Calculations on a (110)-oriented surface of Ti2CrZn in P4/mmm, no. 123 (d_slab = 4.3 Å) with r2SCAN+rVV10 yield a work function φ of 4.30 eV. With DFT-PBEsol, we obtain for a (110)-oriented surface of RhCo2Ni in P4mm, no. 99 (d_slab = 5.4 Å) a work function φ of 4.91 eV. Calculations on a (100)-oriented surface of ZrCuGeAs in P4/nmm, no. 129 (d_slab = 3.7 Å) with DFT-HSE06 (remark: doubtful) yield a work function φ of 4.77 eV. Calculations on the (001) surface of Sr2Au in Pnnm (6.7 Å film) with optB88-vdW yield a work function φ of 2.89 eV. Calculations on a (11-20)-oriented surface of Sr2IrZn in R3m, no. 160 (d_slab = 15.1 Å) with DFT-r2SCAN yield a work function φ of 2.85 eV. With DFT-PBEsol, we obtain for a slab cut parallel to the (11-20) plane of MgZnIn (thickness of about 9 Å, with substitution of the outermost In by Sn) a work function φ of 4.22 eV. Calculations on a (010)-oriented surface of Pd4Ni2Ge2Si in Amm2, no. 38 (d_slab = 21.7 Å) with DFT-HSE06 yield a work function φ of 4.58 eV. Calculations on a (110)-oriented surface of Ti3RhZn2 in P4mm, no. 99 (d_slab = 4.4 Å) with DFT-r2SCAN yield a work function φ of 4.41 eV. Calculations on a (100)-oriented surface of SrMg2InGe in I4mm, no. 107 (d_slab = 6.8 Å) with MVS yield a work function φ of 3.45 eV. With DFT-PBEsol, we obtain for the (100) surface of Y2Sc2Ge2N in I4/mmm (8.5 Å film) a work function φ of 3.18 eV. With HISS, we obtain for Br substituting for S in a sheet of TaS2 (1 in 24) a work function φ of 5.38 eV. With vdW-DF3-opt1, we obtain for a slab cut parallel to the (001) plane of TaNb11 (thickness of about 15 Å, with substitution of the outermost Nb by W) a work function φ of 4.31 eV. With DFT-PBEsol, we obtain for the (010) surface of Hf6C5O in C2/m (9.8 Å film) a work function φ of 3.81 eV. Calculations on a slab cut parallel to the (010) plane of Ba4Ag2N (thickness t ≈ 12 Å (ordered-cell indices), Sr substitution at the outermost Ba sites) with DFT-r2SCAN yield a work function φ of 2.42 eV. With DFT-r2SCAN, we obtain for a (110)-oriented surface of ScNiAl4 in P2_1/m, no. 11 (d_slab = 11.4 Å) a work function φ of 4.10 eV. Calculations on a (110)-oriented surface of FeCo2Pt3Ni2 in P4mm, no. 99 (d_slab = 9.4 Å) with r2SCAN+rVV10 yield a work function φ of 5.03 eV. Calculations on an As substitutional on Se (As_{Se}) (site 4 of 4) in a sheet of ZrSn2S2Se4 (on 1 of 12 sublattice sites) with DFT-r2SCAN (remark: doubtful) yield a work function φ of 6.30 eV. Calculations on a 2D sheet of zirconium monochloride (ZrCl) in P-3m1, no. 164 (layer number N = 1) with mTASK yield a work function φ of 4.04 eV. With TASK, we obtain for a (001)-oriented surface of InAl8 in I4/mmm, no. 139 (d_slab = 8.0 Å) a work function φ of 4.23 eV. Calculations on a sheet of PdV2S2Se4 in C2/m (1 layer) with DFT-HSE06 (remark: doubtful) yield a work function φ of 5.37 eV. Calculations on a (010)-oriented surface of La2RhGa in P2_1/m, no. 11 (d_slab = 7.8 Å) with DFT-PBEsol yield a work function φ of 2.96 eV. Calculations on a 2D sheet of TaWMo3S10 in Cm, no. 8 (number of layers: 2) with rVV10 yield a work function φ of 5.91 eV. Calculations on a (10-10)-oriented surface of TiNbMo4Ru2 in R-3m, no. 166 (d_slab = 6.4 Å) with DFT-r2SCAN yield a work function φ of 3.96 eV. With DFT-r2SCAN, we obtain for the (110) surface of TiVC in I41md (6.4 Å film) a work function φ of 4.19 eV. Calculations on a (001)-oriented surface of LaNi4In6 in I-42m, no. 121 (d_slab = 9.5 Å) with DFT-r2SCAN yield a work function φ of 4.37 eV. With DFT-PBEsol, we obtain for a slab cut parallel to the (10-10) plane of CaZnPb (thickness: approx. 12 Å) a work function φ of 4.09 eV. With rev-vdW-DF2, we obtain for a slab cut parallel to the (001) plane of IrGeSe (~14 Å thick, indexed on the ordered crystal's axes) a work function φ of 4.91 eV. Calculations on a (001)-oriented surface of dysprosium vanadate (DyVO4) in I4_1/a, no. 88 (d_slab = 5.6 Å) with DFT-PBEsol yield a work function φ of 5.80 eV. With DFT-r2SCAN, we obtain for the (10-10) surface of Ti5Co7 in P-3m1 (4.1 Å film) (remark: doubtful) a work function φ of 4.08 eV. With r2SCAN+rVV10, we obtain for a (11-20)-oriented surface of Be2Hf in P6/mmm, no. 191 (d_slab = 9.4 Å) a work function φ of 4.38 eV. Calculations on a (11-20)-oriented surface of AuInSb in P3m1, no. 156 (d_slab = 12.2 Å) with r2SCAN+SOC yield a work function φ of 4.51 eV. Calculations on a (110)-oriented surface of PtAu4Ag4 in I4/mmm, no. 139 (d_slab = 12.1 Å) with DFT-r2SCAN yield a work function φ of 4.72 eV.